Simulation summary

When hafnium at the aluminum position complexed with gallium at the aluminum position in 2H-AlN (charge +1, atom: N with 2 Al at 1.90 Å, 1 Ga at 1.97 Å and 1 Hf at 2.04 Å, 2.0 Å from the defect) is calculated with r2SCAN ΔSCF (remark: such values missed their lab check), the binding-energy shift of the N 1s photoemission peak from its position in the defect-free material is 0.75 eV, the initial-state component of the nitrogen 1s XPS chemical shift, referenced to the defect-free host is 1.06 eV and the ΔE_B(N 1s) due to final-state effects (vs. the pristine host) is -0.31 eV.
We ran a mean-field microkinetic model on r2SCAN+rVV10//rev-vdW-DF2 (worse than guessing on published processes) on thermal ALD of Co on Co(0001) from Co(iPr-amd)2, then H2O (doses: 10 Pa for 2 s then 100 Pa for 10 s, with 5 s purges, iPr-amd: N,N'-diisopropylacetamidinate) (remark: this model missed its lab check; the precursor already loosens a ligand as it lands; the model has no sink for the precursor's carbon, so any that stays limits growth; the precursor may be bound too weakly, as this method favours another spin; saturation is unsure, as dense layers rebuild the surface; self-limited growth, with solid Co3O4 favoured) and found that its net Co atom uptake per ALD cycle at 300 °C is 1.1 atoms/nm².
When the band of the skeletal bend at CH bonded to two C and Hf (the lower in wavenumber of 2 such; 2 modes per cell) at the reacting site after the step O-Hf(C5H5)(NMe2)(OH)* + H2O → O-Hf(C5H5)(OH)2* + HNMe2 (earlier: HfCp(NMe2)3 binds at O-H and loses NMe2 as HNMe2, then H2O replaces the grafted group's NMe2 with OH, releasing HNMe2) on OH-terminated α-cristobalite SiO₂(101) with 4.9 single Si-OH groups per nm² (1.6 nm² surface cell) is calculated with r2SCAN+rVV10 (remark: not checked against measurements; the product may have lower forms), the integrated IR absorption intensity per cell, polarised along the surface normal is 0.3 km/mol.
We ran HSE06//r2SCAN+rVV10 on the removal of one surface atom as WO2Cl2(g) on Cl-substituted m-WO₃(001), initially bare, with 0.9 O per nm² removed and 2 Cl added for each (1.08 nm² supercell) (remark: not checked against measurements; an upper bound) and found that its E_removal (easiest site found, any ligands from the surface) is 2.59 eV.
When S on N's site next to S on N's site in BN in F-43m (charge 0, atom: S with 4 B at 1.73 to 1.79 Å, part of the defect) is calculated with PBEsol ΔSCF on r2SCAN geometries (remark: such values missed their lab check, which had only other elements), the S 2p XPS chemical shift vs. S on the N site (q = +1) is -0.91 eV.
When an O atom (bonded to 4 In; 3.48 Å from the defect) (the lower in coupling of 2 such) at an O vacancy (charge +2; the missing O was bonded to 3 In; nearest metals In at 2.2 Å, In at 2.3 Å, In at 2.4 Å, In at 3.1 Å and In at 3.2 Å) in In₂O₃ in the amorphous phase is calculated with HSE06 on r2SCAN geometries (remark: such values missed their lab check; a learned potential made the glass), the ¹⁷O quadrupole coupling constant (C_Q) is -2.61 MHz.
When O_i point defect near the interface of a-HfO₂ on a-In₃GaZn₂O₈ (distance to interface 2 = 5.4 Å, in a-In₃GaZn₂O₈, CN(O) = 2 at q = +2, CN(In) = 2 and CN(Zn) = 1 at q = -2, E_F - E_VBM(a-In₃GaZn₂O₈) = 0, μ referenced to O₂ molecules) is calculated with HISS (remark: one site in one model; its depth differs with its charge; not checked against measurements), the defect formation energy E_f for q = +2 is -1.22 eV and the defect formation energy E_f for q = +1 is 0.07 eV.
We ran GGA-PBEsol on the band of the bend of OH bonded to Ga and In (the 2nd highest in wavenumber of 4 such; one mode per cell) at the reacting site after the step O-H* + WF6 → O-WF5* + HF on amorphous InGaZnO4 with 6.9 OH per nm² (1.2 nm² cell) (remark: such values missed their lab check in r2SCAN+rVV10; one small patch, and a learned potential made the glass; the product may have lower forms) and found that its harmonic vibrational frequency is 1015 cm-1.
When the aqueous conversion of [Fe(C7H5O2)(H2O)5]²⁺ (octahedral, sextet, ligand bound by 1 carboxyl O) to [Fe(C7H5O2)(H2O)4]²⁺ (octahedral, sextet, ligand bound by 2 carboxyl O) (balanced by liquid water; ligand, in any protonation state: benzoate) is calculated with LC-ωPBE-D3(BJ)/SMD//B3LYP-D4 with no outer waters (remark: not checked against measurements), the standard Gibbs free energy change at 25 °C is 8.6 kJ/mol.
We ran r2SCAN+rVV10//rev-vdW-DF2 on the surface reaction RuCl₂(CO)₃_ads → RuCl₂(CO)₂_ads + CO_ads on Ru(0001) with a B precoverage of 23.6 × 10¹⁴ atoms/cm² (supercell area of 1.02 nm²) (remark: the same calculation in rev-vdW-DF2 missed its lab check on clean surfaces' barriers; the layer has a lower arrangement that the search missed; the barrier may be too high, as the path starts above the reactants' lowest state; the saddle has no imaginary mode on a rigid slab; the search may have missed a lower arrangement of the layer; a lower path, on which other bonds change too, may exist) and found that its E_TS − E(gas-phase reactant) is -2.16 eV and its ΔΔE_TS (covered − clean, each vs. gas phase) is 3.06 eV.
We ran RPBE on rescaled r2SCAN geometries on (100) cleavage with Rh replacing Mo atoms at the fracture plane in Mo in Im3̄m (Rh areal density 2.52 nm⁻², i.e. 1 per 4 in-plane primitive cells, uncharged cell, interlayer spacing 1.58 Å at the cut) (remark: not checked against measurements; may be of another magnetic state) and found that its change in rigid work of separation per Rh atom relative to the pure crystal is -1.88 eV, its maximum traction under rigid separation (estimated at the r2SCAN peak-traction opening) is 33.3 GPa and its relative shift of the maximum traction from the pure-crystal value, estimated at the opening of maximum traction in r2SCAN is -10.4 %.
We ran HSE06 hybrid DFT on N on O's site next to interstitial H in rhombohedral LaAlO3 in R-3c (in its lowest form at each charge) (remark: rough, as the host's stress is far from linear; the pair may not be bound; it may have changed its form; not checked against measurements) and found that its Fermi level above E_V at which the stable charge state changes between 0 and -2, for the lowest-energy defect orientation at +1% strain under uniaxial stress along [100] is 5.096 eV.
When SiC (polytype 4H, P63mc) with 7.6×10²⁰ cm⁻³ of Tl impurities at 1.56% occupancy of the C sublattice (ordered array of neutral impurities on hexagonal (h) sites, 4 nearest-neighbor Si, pure host's r2SCAN lattice, local symmetry 3m, spin-orbit coupling neglected) is calculated with HSE06 on r2SCAN geometries (remark: not checked against measurements; another form is close in energy, and other methods may prefer it), the total magnetic moment per dopant is 1 Bohr magnetons, the μ(Tl) is 0.22 Bohr magnetons and the magnetization on the sites adjacent to Tl is 0.19 Bohr magnetons.
We ran r2SCAN with HSE06 band edges on rhenium at the zirconium position in ordered PbZr₀.₅Ti₀.₅O₃ in R3m (under the most favourable growth conditions for the dopant, Δμ_Re = 0 eV and Δμ_Zr = -6.29 eV relative to the elemental phases) (remark: not checked against measurements) and found that its ΔE_f(q = -3) with the Fermi energy at the VBM is 10.01 eV and its formation energy for E_F in the middle of the band gap is -0.21 eV.
When PtSSe (S/Pt/Se, bottom to top) atop monolayer ZrS₂, AbC AcB stacking (stacking sequence read from the bottom up, capital letters denote anions, lattice-matched by strain) is calculated with rev-vdW-DF2 (remark: not checked against measurements; sensitive to the choice of valence shells), the distance from the top atomic plane of the lower layer to the bottom atomic plane of the upper layer is 2.907 Å.
We ran r2SCAN+rVV10//rev-vdW-DF2 on (CH₃)₃CN* → CH₃C(CH₂)(CH₃)N* + H* on N-precovered, Si-terminated tetragonal MoSi₂(112) (7.3 N/nm²) (supercell area of 1.24 nm²) (remark: not checked against measurements; the surface itself rearranges; an adsorbed state may be short-lived; the layer rearranges into a higher form than its reference, and a lower one may exist; the layer has a lower arrangement that the search missed; may include a further rebuilding of the surface) and found that its reaction energy with each species adsorbed separately is -0.69 eV.
We ran r2SCAN meta-GGA on an In atom (bonded to 5 O; to 6 O without the defect; 2.42 Å from the defect) at an O vacancy (charge 0; the missing O was bonded to 2 In and 2 Ga; nearest metals In at 1.9 Å, Ga at 1.9 Å, Ga at 2.4 Å, In at 2.4 Å and In at 3.6 Å) in amorphous In-Ga-Zn oxide (In:Ga:Zn = 2:3:1) (remark: not checked against measurements; a learned potential made the glass; with the core hole its sign may differ) and found that its initial-state ΔBE(In 1s) vs. the In mean in the defect-free film is -0.11 eV and its initial-state ΔBE(In 1s) vs. the same atom without the defect is 0.12 eV.
We ran r2SCAN ΔSCF on r2SCAN+rVV10 geometries on a surface Al atom (bonded to 6 Ru and 2 Al, and to C and Pt of the adsorbate; 0.2 Å above the adsorbate-free surface's top heavy atom) beside intact adsorbed Pt(MeCp)Me3 on clean RuAl(110) surface (1.00 nm⁻² coverage) (remark: its lab check passed, but had no case like this; partly dissociated, with a bond stretched by over 18%; its calibration, in a metal, may not carry over; at best metastable, as a reacted form is lower) and found that its binding energy of the Al 2p3/2 photoemission line (zero at the Fermi level, calibrated using one measured line) is 72.49 eV.
When Ti on Y's site in cubic Y2O3 in Ia-3 (on the Y site with 6 O neighbours at a mean 2.28 Å, net spin 0 μB at charge +1 and 1 μB at charge 0) is calculated with DD-r2SCAN, the ε(+1/0) − E_v is 4.16 eV and the donor ionization energy (+1/0) is 2.66 eV.
When an intact Hf–O bond near the interface of non-crystalline HfO₂ on a monolayer of MoS₂ (1.6 Å into the amorphous HfO2 from interface 1, total charge 0, reaction: Hf-O + H2 → Hf-H + H-O) is calculated with r2SCAN+rVV10 (remark: one path at one site in one model; not checked against measurements), the E_TS − E_IS is 0.56 eV, the activation energy for the reverse reaction, E_a,r is 0.22 eV and the reaction energy is 0.34 eV.
We ran PBEsol on HSE06 geometries on hydrogen at an interstitial site complexed with scandium at the hafnium position in ordered Hf₀.₅Zr₀.₅O₂ in Pc (polar orthorhombic phase, Hf and Zr in alternate (001) planes, charge +1, spin 1/2, about C1 symmetry, nucleus: H with 1 O at 0.98 Å, 1 Sc at 2.28 Å and 1 Zr at 2.49 Å, part of the defect, 3.14 Å from the atom with the most spin) and found that its isotropic ¹H HFCC a_iso is -0.27 MHz, its ¹H dipolar hyperfine coupling T (A∥ = a_iso + 2T) is 1.38 MHz and its net spin within the atom's Voronoi cell is 0.000 electrons.
When As on C's site next to N on C's site in C in Fd-3m (charge +1, Cs symmetry) is calculated with r2SCAN meta-GGA, the average distance between the defect N atom and 2 neighboring C atoms is 1.439 Å and the net spin magnetic moment is 1 Bohr magnetons.
We ran TASK on a (V_O + 2H) defect near the interface of Al₂O₃ with the GaN(0001) substrate (depth 0.8 Å in a-Al₂O₃ from interface 1 with the Ga face (0001) of GaN) (remark: one site in one model; one charge is only metastable; the passivant doesn't stay bonded at the defect; a nearby site is lower; a lower state of another sort isn't counted; the same calculation in HSE06 missed its lab check) and found that its (+4/+2) charge transition level above the VBM of GaN is -0.04 eV.
When a freestanding 1.12 nm (111) film of OsAl in Pm3̄m (13-atomic-layer slab with two Al-terminated surfaces) is calculated with RPBE on rescaled r2SCAN geometries (remark: not checked against measurements), the per-atom excess energy E_exc vs. bulk (0 K, extra atoms vs. Al metal) is 0.287 eV/atom and the 0 K surface excess energy per nominal area with a metallic Al reservoir for off-stoichiometric atoms is 1.87 J/m2.
When a gallium-on-phosphorus antisite defect in zinc-blende GaP in F4̄3m (charge +1, spin 3/2, about Td symmetry, nucleus: P with 4 Ga at 2.36 Å, 6.68 Å from the atom with the most spin, mean of 12 alike) is calculated with HSE06 hybrid DFT (remark: the ground state is unsure), the net spin within the atom's Voronoi cell is 0.001 electrons.
We ran ωB97X-D3(BJ) on the transition state of the gas-phase abstraction Al(CH3)3 + CF3 → Al(CH2)(CH3)2 + CHF3 (doublet path) and found that its absolute value of the imaginary frequency is 1563 cm-1, its Hirshfeld charge of the first reactant fragment is -0.02 e and its net spin population (α − β) on the first reactant moiety is 0.48.
When a wurtzite-phase Ga₀.₆₇Sc₀.₃₃N (0001) layer between two grounded N-terminated VN (111) contacts (monodomain ordered-alloy ferroelectric (zigzag minority-cation chains) 8 cation layers thick, B1 VN constrained to its in-plane lattice, abrupt interfaces) is calculated with LDA on r2SCAN+rVV10 geometries (remark: the same calculation in r2SCAN+rVV10 missed its lab check; an electrode reconstructed; includes any change in the interface's bonding), the n-type Schottky barrier for P away from the electrode relative to P toward it is 0.33 eV.
When gaseous PbBr2 (name: lead dibromide) is calculated with binary-encounter-Bethe (BEB) theory on G0W0 levels//ωB97X-D3(BJ) (remark: not checked against measurements; too low, as an outer core shell is left out), the Maxwellian electron-impact ionization rate coefficient at T_e = 2 eV is 6.6e-16 m³/s, the Maxwellian electron-impact ionization rate coefficient at T_e = 3 eV is 5e-15 m³/s, the Maxwellian electron-impact ionization rate coefficient at T_e = 5 eV is 2.8e-14 m³/s and the Maxwellian electron-impact ionization rate coefficient at T_e = 10 eV is 1.2e-13 m³/s.
When Zn_i in amorphous La₂Si₂O₇ (defect charge +1, E_F at mid-gap, mean over cells (lowest-energy site in each)) is calculated with r2SCAN meta-GGA (remark: not checked against measurements; a learned potential made the glass; charge or spin leaves the guest in some cells), the insertion energy relative to bulk Zn is 0.84 eV and the solution energy relative to an isolated Zn atom is -0.63 eV.
We ran GGA-PBEsol on tungsten replacing niobium at the pure edge (1/2)⟨111⟩ dislocation in Nb in Im3̄m (b = 1/2⟨111⟩, line direction ⟨112⟩, slip plane (110), defect spacing of 8.0 Å along the line) (remark: the same calculation in r2SCAN missed its lab check in other metals; only the best place tried, as it's hardly bound or is repelled) and found that its segregation energy to the dislocation, sign chosen so that positive means attraction is -0.07 eV.
We ran r2SCAN+rVV10 on an isolated In adatom on Os(0001) (remark: this method missed its lab check on metal adatoms) and found that its adatom adsorption energy, E_ads = E(slab+atom) − E(slab) − E(atom) is -3.511 eV.
We ran r2SCAN meta-GGA on hydrogen at an interstitial site in alpha-SnO (charge +1, C1 but nearly Cs symmetry, local vibrational mode: the 3rd highest of 3, a bend or wag of H across its bond to O) (remark: the structure may be metastable in r2SCAN) and found that its kinetic energy distribution (KED) fraction for the H atom in the defect is 0.94, its fraction of the mode's kinetic energy on one O atom 0.99 Å from the defect H atom is 0.04 and its polar angle θ of the displacement relative to c (defect H) is 48 deg.